{"formula": "tetragonal NH₄I", "xc": "r2SCAN+rVV10 shifted to the HSE06 gap", "refractive index n (λ → ∞)": 1.84, "high-frequency dielectric constant": 3.40, "RI at 589 nm": 1.89, "birefringence Δn at long wavelengths": 0.015, "birefringence at a wavelength of 589 nm": 0.016, "Abbe number": 28, "measured": "NH4I (cubic, Fm-3m): refractive index = 1.7031 (at 589 nm, 298 K)"}
{"formula": "triclinic CsTi(SO₄)₂", "sg": "P1̄", "xc": "r2SCAN+U shifted to the HSE06 gap", "refractive index n (λ → ∞)": 1.63, "high-frequency dielectric constant": 2.65, "RI at 589 nm": 1.65, "birefringence Δn at long wavelengths": 0.022, "birefringence at a wavelength of 589 nm": 0.025, "Abbe number": 38}
{"formula": "triclinic ordered SnSe₀.₅S₁.₅", "sg": "P1̄", "xc": "r2SCAN+rVV10 shifted to the HSE06 gap", "refractive index n (λ → ∞)": 2.68, "high-frequency dielectric constant": 7.17, "RI at 589 nm": 2.91, "birefringence Δn at long wavelengths": 0.157, "birefringence at a wavelength of 589 nm": 0.186, "lowest photon energy with direct absorption coefficient α_dir ≥ 1 μm⁻¹ [eV]": 2.21}
{"formula": "tetragonal Cs₂PdCl₄", "sg": "P4/mmm", "xc": "r2SCAN+rVV10 shifted to the HSE06 gap", "refractive index n (λ → ∞)": 1.68, "high-frequency dielectric constant": 2.83, "RI at 589 nm": 1.72, "birefringence Δn at long wavelengths": 0.149, "birefringence at a wavelength of 589 nm": 0.173, "Abbe number": 28, "measured": "Cs2PdCl4 (phase not stated): refractive index = 1.72 (at 589 nm, in the basal plane)"}
{"formula": "monoclinic SrCuGaF₆", "sg": "C2", "xc": "r2SCAN shifted to the HSE06 gap", "refractive index n (λ → ∞)": 1.49, "high-frequency dielectric constant": 2.21, "RI at 589 nm": 1.50, "birefringence Δn at long wavelengths": 0.031, "birefringence at a wavelength of 589 nm": 0.041, "Abbe number": 36}
{"formula": "trigonal In₂ZrF₆", "sg": "P3̄m1", "xc": "r2SCAN shifted to the HSE06 gap", "refractive index n (λ → ∞)": 1.90, "high-frequency dielectric constant": 3.61, "RI at 589 nm": 2.11, "birefringence Δn at long wavelengths": 0.362, "birefringence at a wavelength of 589 nm": 0.600, "lowest photon energy with direct absorption coefficient α_dir ≥ 1 μm⁻¹ [eV]": 2.76}
{"formula": "UO2(OH)2", "sg": "Pbca", "xc": "r2SCAN shifted to the HSE06 gap + spin-orbit coupling", "refractive index n (λ → ∞)": 1.81, "high-frequency dielectric constant": 3.26, "RI at 589 nm": 1.84, "birefringence Δn at long wavelengths": 0.177, "birefringence at a wavelength of 589 nm": 0.173, "Abbe number": 37, "measured": "refractive index = 1.745 (β, at 589 nm, middle principal value)"}
{"formula": "monoclinic AgCdAlTe₃", "sg": "Cm", "xc": "r2SCAN+rVV10 shifted to the HSE06 gap", "refractive index n (λ → ∞)": 2.73, "high-frequency dielectric constant": 7.46, "RI at 589 nm": 3.05, "birefringence Δn at long wavelengths": 0.050, "birefringence at a wavelength of 589 nm": 0.300, "lowest photon energy with direct absorption coefficient α_dir ≥ 1 μm⁻¹ [eV]": 1.60}
{"formula": "monoclinic CuSbS₂", "sg": "Cc", "xc": "r2SCAN shifted to the HSE06 gap", "refractive index n (λ → ∞)": 3.18, "high-frequency dielectric constant": 10.1, "RI at 589 nm": 3.76, "birefringence Δn at long wavelengths": 0.469, "birefringence at a wavelength of 589 nm": 0.448, "lowest photon energy with direct absorption coefficient α_dir ≥ 1 μm⁻¹ [eV]": 1.67}
{"formula": "rhombohedral ZrS₂", "sg": "R3̄m", "xc": "r2SCAN+rVV10 shifted to the HSE06 gap", "refractive index n (λ → ∞)": 2.79, "high-frequency dielectric constant": 7.81, "RI at 589 nm": 3.22, "birefringence Δn at long wavelengths": 0.417, "birefringence at a wavelength of 589 nm": 0.622, "lowest photon energy with direct absorption coefficient α_dir ≥ 1 μm⁻¹ [eV]": 2.54, "measured": "ZrS2 (P-3m1): refractive index = 1.74 (along c), electronic permittivity = 9.23 (in the basal plane, infrared reflectivity)"}
{"formula": "triclinic MoNCl₃", "sg": "P1̄", "xc": "r2SCAN+rVV10 shifted to the HSE06 gap", "refractive index n (λ → ∞)": 2.25, "high-frequency dielectric constant": 5.05, "RI at 589 nm": 2.48, "birefringence Δn at long wavelengths": 0.162, "birefringence at a wavelength of 589 nm": 0.264, "lowest photon energy with direct absorption coefficient α_dir ≥ 1 μm⁻¹ [eV]": 2.72}
{"formula": "monoclinic Pb₂UO₂(TeO₃)₃", "sg": "P2₁/c", "xc": "r2SCAN shifted to the HSE06 gap", "refractive index n (λ → ∞)": 2.11, "high-frequency dielectric constant": 4.47, "RI at 589 nm": 2.18, "birefringence Δn at long wavelengths": 0.060, "birefringence at a wavelength of 589 nm": 0.050, "Abbe number": 22}
{"formula": "trigonal CsRbSn₂Bi₂", "sg": "P3m1", "xc": "r2SCAN+rVV10 shifted to the HSE06 gap", "refractive index n (λ → ∞)": 3.85, "high-frequency dielectric constant": 14.8, "RI at 589 nm": 4.02, "birefringence Δn at long wavelengths": 0.431, "birefringence at a wavelength of 589 nm": 1.176, "lowest photon energy with direct absorption coefficient α_dir ≥ 1 μm⁻¹ [eV]": 0.30}
{"formula": "Sr2CoGe2O7", "sg": "P-421m", "xc": "r2SCAN+U shifted to the HSE06 gap", "refractive index n (λ → ∞)": 1.74, "high-frequency dielectric constant": 3.04, "RI at 589 nm": 1.77, "birefringence Δn at long wavelengths": 0.033, "birefringence at a wavelength of 589 nm": 0.032, "Abbe number": 41}
{"formula": "triclinic RbOsH₂Br₈", "sg": "P1̄", "xc": "r2SCAN+rVV10 shifted to the HSE06 gap", "refractive index n (λ → ∞)": 2.32, "high-frequency dielectric constant": 5.38, "RI at 589 nm": 2.48, "birefringence Δn at long wavelengths": 0.252, "birefringence at a wavelength of 589 nm": 0.884, "lowest photon energy with direct absorption coefficient α_dir ≥ 1 μm⁻¹ [eV]": 1.63}
{"formula": "monoclinic Sr₂NiF₇", "sg": "P2₁/c", "xc": "r2SCAN+U shifted to the HSE06 gap", "refractive index n (λ → ∞)": 1.57, "high-frequency dielectric constant": 2.46, "RI at 589 nm": 1.59, "birefringence Δn at long wavelengths": 0.046, "birefringence at a wavelength of 589 nm": 0.049, "Abbe number": 32}
{"formula": "tetragonal RbCaAs", "sg": "P4/nmm", "xc": "r2SCAN+rVV10 shifted to the HSE06 gap", "refractive index n (λ → ∞)": 2.36, "high-frequency dielectric constant": 5.55, "RI at 589 nm": 2.67, "birefringence Δn at long wavelengths": 0.022, "birefringence at a wavelength of 589 nm": 0.018, "lowest photon energy with direct absorption coefficient α_dir ≥ 1 μm⁻¹ [eV]": 2.42}
{"formula": "trigonal TlMgNpBr₆", "sg": "P3̄1c", "xc": "r2SCAN+rVV10 shifted to the HSE06 gap", "refractive index n (λ → ∞)": 1.82, "high-frequency dielectric constant": 3.32, "RI at 589 nm": 1.86, "birefringence Δn at long wavelengths": 0.034, "birefringence at a wavelength of 589 nm": 0.038, "Abbe number": 33}
{"formula": "monoclinic Ca₃Mo₂Si₄O₁₄", "sg": "C2/c", "xc": "r2SCAN+U shifted to the HSE06 gap", "refractive index n (λ → ∞)": 1.84, "high-frequency dielectric constant": 3.39, "RI at 589 nm": 1.88, "birefringence Δn at long wavelengths": 0.068, "birefringence at a wavelength of 589 nm": 0.082, "Abbe number": 33}
{"formula": "monoclinic YSnF₇", "sg": "P2₁", "xc": "r2SCAN shifted to the HSE06 gap", "refractive index n (λ → ∞)": 1.45, "high-frequency dielectric constant": 2.09, "RI at 589 nm": 1.45, "birefringence Δn at long wavelengths": 0.014, "birefringence at a wavelength of 589 nm": 0.015, "Abbe number": 90}
{"formula": "CuMnInSe3", "sg": "Cm", "xc": "r2SCAN+rVV10 shifted to the HSE06 gap", "refractive index n (λ → ∞)": 2.76, "high-frequency dielectric constant": 7.60, "RI at 589 nm": 3.14, "birefringence Δn at long wavelengths": 0.084, "birefringence at a wavelength of 589 nm": 0.082, "lowest photon energy with direct absorption coefficient α_dir ≥ 1 μm⁻¹ [eV]": 1.45}
{"formula": "trigonal AgCoCrF₆", "sg": "P3̄1c", "xc": "r2SCAN+U shifted to the HSE06 gap", "refractive index n (λ → ∞)": 1.56, "high-frequency dielectric constant": 2.45, "RI at 589 nm": 1.58, "birefringence Δn at long wavelengths": 0.025, "birefringence at a wavelength of 589 nm": 0.025, "Abbe number": 46}
{"formula": "orthorhombic ordered RbBr₀.₂₅Cl₀.₇₅", "sg": "Cmmm", "xc": "r2SCAN+rVV10 shifted to the HSE06 gap", "refractive index n (λ → ∞)": 1.56, "high-frequency dielectric constant": 2.44, "RI at 589 nm": 1.58, "birefringence Δn at long wavelengths": 0.000, "birefringence at a wavelength of 589 nm": 0.000, "Abbe number": 46}
{"formula": "triclinic Tl₅NpS₅", "sg": "P1̄", "xc": "r2SCAN+rVV10 shifted to the HSE06 gap", "refractive index n (λ → ∞)": 3.01, "high-frequency dielectric constant": 9.09, "RI at 589 nm": 3.64, "birefringence Δn at long wavelengths": 0.356, "birefringence at a wavelength of 589 nm": 0.573, "lowest photon energy with direct absorption coefficient α_dir ≥ 1 μm⁻¹ [eV]": 1.67}
{"formula": "cubic Ba₂CeTcO₆", "sg": "Fm3̄m", "xc": "r2SCAN shifted to the HSE06 gap", "refractive index n (λ → ∞)": 2.28, "high-frequency dielectric constant": 5.19, "RI at 589 nm": 2.43, "lowest photon energy with direct absorption coefficient α_dir ≥ 1 μm⁻¹ [eV]": 2.71, "calculated offset of the absorption onset above the band gap [eV]": 0.36, "lowest photon energy with direct absorption coefficient α_dir ≥ 10 μm⁻¹ [eV]": 3.07}
{"formula": "Rb2NiO2", "sg": "I4/mmm", "xc": "r2SCAN+U shifted to the HSE06 gap", "refractive index n (λ → ∞)": 1.71, "high-frequency dielectric constant": 2.92, "RI at 589 nm": 1.75, "birefringence Δn at long wavelengths": 0.261, "birefringence at a wavelength of 589 nm": 0.307, "Abbe number": 24}
{"formula": "monoclinic Ra₂Ca(BO₃)₂", "sg": "C2/m", "xc": "r2SCAN shifted to the HSE06 gap", "refractive index n (λ → ∞)": 1.79, "high-frequency dielectric constant": 3.19, "RI at 589 nm": 1.81, "birefringence Δn at long wavelengths": 0.071, "birefringence at a wavelength of 589 nm": 0.075, "Abbe number": 57}
{"formula": "Na3HoSi2O7", "sg": "P63/m", "xc": "r2SCAN shifted to the HSE06 gap", "refractive index n (λ → ∞)": 1.58, "high-frequency dielectric constant": 2.51, "RI at 589 nm": 1.60, "birefringence Δn at long wavelengths": 0.003, "birefringence at a wavelength of 589 nm": 0.004, "Abbe number": 60}
{"formula": "monoclinic Cs₃Pb₂(CO₃)₃I", "sg": "C2/m", "xc": "r2SCAN shifted to the HSE06 gap + spin-orbit coupling", "refractive index n (λ → ∞)": 1.78, "high-frequency dielectric constant": 3.17, "RI at 589 nm": 1.83, "birefringence Δn at long wavelengths": 0.087, "birefringence at a wavelength of 589 nm": 0.119, "Abbe number": 22}
{"formula": "ZnMnF4", "sg": "C2/c", "xc": "r2SCAN+U shifted to the HSE06 gap", "refractive index n (λ → ∞)": 1.53, "high-frequency dielectric constant": 2.35, "RI at 589 nm": 1.55, "birefringence Δn at long wavelengths": 0.014, "birefringence at a wavelength of 589 nm": 0.014, "Abbe number": 72}
{"formula": "orthorhombic CaZnGeO₄", "sg": "Cmcm", "xc": "r2SCAN shifted to the HSE06 gap", "refractive index n (λ → ∞)": 1.78, "high-frequency dielectric constant": 3.19, "RI at 589 nm": 1.81, "birefringence Δn at long wavelengths": 0.064, "birefringence at a wavelength of 589 nm": 0.068, "Abbe number": 41}
{"formula": "Mg(HF2)2", "sg": "Fddd", "xc": "r2SCAN shifted to the HSE06 gap", "refractive index n (λ → ∞)": 1.40, "high-frequency dielectric constant": 1.95, "RI at 589 nm": 1.40, "birefringence Δn at long wavelengths": 0.067, "birefringence at a wavelength of 589 nm": 0.068, "Abbe number": 140}